First-principles data

Task: estimate the DFT (LDA) result for monoclinic Cd1 Se1 Te2 Zn2 (Cm).
Answer: mean atomic volume 27.2 A^3/atom

Task: estimate the CHGNet 0.3.0 (machine-learned potential) result for orthorhombic As3 Ga4 Sb1 (Pmm2).
Answer: lowest q = 0 optical phonon frequency ν_opt (minus sign if imaginary) 36.18 cm-1